DFT results

the aqueous cleavage of the In-P bond of In(OH)2(H2O)-PH2 (a cluster model of InP) by water, 4 further explicit waters, in pure water, hydrolysis / LC-ωPBE-D3(BJ)/SMD//B3LYP-D4 (remark: this method missed its lab check; rough, as its top isn't a saddle; the metal has fewer neighbors than in many solids, so may react far more easily than its film; the metal may hold too few waters; ωB97M-V's barriers on metals are below measured ones) / Gibbs energy barrier at 25 °C (largest rise from the reactants or any minimum reached first): 103.6 kJ/mol / log10 of the Eyring rate per bond in s⁻¹ (25 °C, in pure water): -5.4
Si–N bond rupture upon H3PO4 attack on the silicon nitride model compound Si(NH2)3-NHSiF3 in aqueous media, 3 added explicit waters, c(etchant) = 1 mol/L, along the associative path / LC-ωPBE-D3(BJ)/SMD//B3LYP-D4 (remark: this method missed its lab check; probably overstates the barrier, as another protonated group would leave first; ωB97M-V's Si-N barriers are far below those from measured etch rates) / Gibbs energy barrier at 25 °C (largest rise from the reactants or any minimum reached first, even off the path): 130.5 kJ/mol / log10 of the Eyring rate per bond in s⁻¹ (25 °C, 1 mol/L of etchant): -10.1
aqueous cleavage of the Si-F bond of Si(OSiH3)2(OH)-F (a cluster model of fluorinated SiO2) by OH⁻, 3 added explicit waters, c(etchant) = 1 mol/L, along the associative path / DLPNO-CCSD(T)/CBS//B3LYP-D4 plus ωB97M-V/SMD solvation (remark: this method missed its lab check) / Gibbs energy barrier at 25 °C (largest rise from the reactants or any minimum reached first): 70.5 kJ/mol / log10 of the Eyring rate per bond in s⁻¹ (25 °C, 1 mol/L of etchant): 0.4
oxidative attack of H2O2 on the Si–Ge bond of the Si(GeH3)F2–GeH3 cluster model of SiGe in water, 1 M etchant, +3 explicit H2O, multi-step oxidation / PBE0-D3(BJ)/SMD//B3LYP-D4 (remark: this method missed its lab check; ωB97M-V's barriers for Ge and SiGe are far above those from measured etch rates) / Gibbs energy barrier at 25 °C (largest rise from the reactants or any minimum reached first): 59.1 kJ/mol / log10 of the Eyring rate per bond in s⁻¹ (25 °C, 1 mol/L of etchant): 2.4
Ga-O bond breaking by H2O2(aq), without O-O scission, in Ga2O3 modeled as a Ga(OH)F(H2O)-OGa(OH)2(H2O) cluster, explicit solvation by 3 extra H2O, etchant conc. 1 M, alternate mechanism to the lowest found, via initial addition of the new ligand to the metal / ωB97M-V/SMD//B3LYP-D4 (remark: this method missed its lab check; the metal has fewer neighbors than in many solids, so may react far more easily than its film; the metal may hold too few waters; ωB97M-V's barriers on metals are below measured ones; forms with a further bridge, which can be much lower, were left out) / Gibbs energy barrier at 25 °C (largest rise from the reactants or any minimum reached first): 49.9 kJ/mol
the aqueous cleavage of the Y-O bond of Y(OH)2(H2O)-OY(OH)2(H2O) (a cluster model of Y2O3) by HF2⁻, 3 further explicit waters, etchant at 1 mol/L, an alternative to the lowest path found, a path on which the metal first binds the new group / r2SCAN-D4/SMD//B3LYP-D4 (remark: this method missed its lab check; the metal has fewer neighbors than in many solids, so may react far more easily than its film; the metal may hold too few waters; ωB97M-V's barriers on metals are below measured ones; forms with a further bridge, which can be much lower, were left out) / Gibbs energy barrier at 25 °C (largest rise from the reactants or any minimum reached first): 42.2 kJ/mol
the aqueous cleavage of the Ti-N bond of Ti(NH2)3-NHTi(NH2)3 (a cluster model of a nitrogen-rich nitride of Ti) by HF2⁻, 3 further explicit waters, etchant at 1 mol/L, a path on which the metal first binds the new group / PBE0-D3(BJ)/SMD//B3LYP-D4 (remark: this method missed its lab check; the metal has fewer neighbors than in many solids, so may react far more easily than its film; the metal may hold too few waters; ωB97M-V's barriers on metals are below measured ones; forms with a further bridge, which can be much lower, were left out) / Gibbs energy barrier at 25 °C (largest rise from the reactants or any minimum reached first, even off the path): 43.7 kJ/mol / log10 of the Eyring rate per bond in s⁻¹ (25 °C, 1 mol/L of etchant): 5.1
the aqueous cleavage of the Al-O bond of Al(OH)2(H2O)-OAl(OH)2(H2O) (a cluster model of Al2O3) by H2SO4, 3 further explicit waters, etchant at 1 mol/L, its parts already together, a path on which the metal first binds the new group / ωB97M-V/C-PCM//B3LYP-D4 (remark: this method missed its lab check; the metal has fewer neighbors than in many solids, so may react far more easily than its film; the metal may hold too few waters; ωB97M-V's barriers on metals are below measured ones; forms with a further bridge, which can be much lower, were left out) / Gibbs energy barrier at 25 °C (largest rise from the reactants or any minimum reached first): 75.5 kJ/mol / log10 of the Eyring rate per bond in s⁻¹ (25 °C, 1 mol/L of preassociated etchant): -0.4
the aqueous oxidation of the Si-Ge bond of SiH(OH)2-GeH3 (a cluster model of SiGe) by HO2⁻, 3 further explicit waters, etchant at 1 mol/L, multistep oxidation / ωB97M-V/C-PCM//B3LYP-D4 (remark: this method missed its lab check; ωB97M-V's barriers for Ge and SiGe are far above those from measured etch rates) / Gibbs energy barrier at 25 °C (largest rise from the reactants or any minimum reached first): 29.3 kJ/mol / log10 of the Eyring rate per bond in s⁻¹ (25 °C, 1 mol/L of etchant): 7.7
Si–Ge bond cleavage in Si(GeH3)(OH)2-GeH3 (a cluster model of SiGe) by F⁻ in aqueous solution, 3 added explicit waters, c(etchant) = 1 mol/L, along the associative path / ωB97M-V/C-PCM//B3LYP-D4 (remark: this method missed its lab check; ωB97M-V's barriers for Ge and SiGe are far above those from measured etch rates) / Gibbs energy barrier at 25 °C (largest rise from the reactants or any minimum reached first): 36.4 kJ/mol / log10 of the Eyring rate per bond in s⁻¹ (25 °C, 1 mol/L of etchant): 6.4
the aqueous cleavage of the Si-H bond of Si(OSiH3)3-H (a cluster model of silicon's native oxide) by water (helped by H3PO4), 3 further explicit waters, etchant at 1 mol/L, associative path / PBE0-D3(BJ)/SMD//B3LYP-D4 (remark: this method missed its lab check) / Gibbs energy barrier at 25 °C (largest rise from the reactants or any minimum reached first): 103.7 kJ/mol / log10 of the Eyring rate per bond in s⁻¹ (25 °C, 1 mol/L of etchant): -5.4
the aqueous cleavage of the Si-O bond of Si(OH)2F-OSi(OH)3 (a cluster model of SiO2) by HF with H3O⁺, 3 further explicit waters, etchant at 1 mol/L, its parts already together, associative path / ωB97M-V/SMD//B3LYP-D4 (remark: this method missed its lab check) / Gibbs energy barrier at 25 °C (largest rise from the reactants or any minimum reached first): 39.5 kJ/mol / log10 of the Eyring rate per bond in s⁻¹ (25 °C, 1 mol/L of preassociated etchant): 5.9
the aqueous cleavage of the Si-Si bond of Si(SiH3)(PH2)(OH)-SiH3 (a cluster model of silicon with phosphorus) by HF2⁻, 3 further explicit waters, etchant at 1 mol/L, associative path / ωB97M-V/SMD//B3LYP-D4 (remark: this method missed its lab check) / Gibbs energy barrier at 25 °C (largest rise from the reactants or any minimum reached first): 72.2 kJ/mol / log10 of the Eyring rate per bond in s⁻¹ (25 °C, 1 mol/L of etchant): 0.1 / log10 of the second-order Eyring rate constant per bond in L mol⁻¹ s⁻¹ (25 °C, dilute limit): 0.1
cleavage of the Si–O bond of Si(OSiH3)2(CH3)–OSiH3, a molecular model of a low-κ organosilicate dielectric, by HF together with H3PO4 in water, microsolvated by 3 additional H2O, c(preassociated etchant) = 1 mol/L, associative path / ωB97M-V/C-PCM//B3LYP-D4 (remark: this method missed its lab check) / Gibbs energy barrier at 25 °C (largest rise from the reactants or any minimum reached first): 83.4 kJ/mol / log10 of the Eyring rate per bond in s⁻¹ (25 °C, 1 mol/L of preassociated etchant): -1.8
H3O⁺-assisted hydrolysis of Sc(OH)2(H2O)–NHSc(OH)2(H2O) (a cluster mimicking ScN) at the Sc–N bond in water, microsolvated by 3 additional H2O, c(etchant) = 1 mol/L, bond hydrolysis / PBE0-D3(BJ)/SMD//B3LYP-D4 (remark: this method missed its lab check; the metal has fewer neighbors than in many solids, so may react far more easily than its film; the metal may hold too few waters; ωB97M-V's barriers on metals are below measured ones; forms with a further bridge, which can be much lower, were left out) / Gibbs energy barrier at 25 °C (largest rise from the reactants or any minimum reached first): 52.3 kJ/mol / log10 of the Eyring rate per bond in s⁻¹ (25 °C, 1 mol/L of etchant): 3.6
aqueous cleavage of the Si-H bond of SiH(SiH3)2-H (a cluster model of silicon) by HO2⁻ (keeping its O-O bond), 3 added explicit waters, c(etchant) = 1 mol/L, along the associative path / PBE0-D3(BJ)/SMD//B3LYP-D4 (remark: this method missed its lab check) / Gibbs energy barrier at 25 °C (largest rise from the reactants or any minimum reached first): 65.6 kJ/mol / log10 of the Eyring rate per bond in s⁻¹ (25 °C, 1 mol/L of etchant): 1.3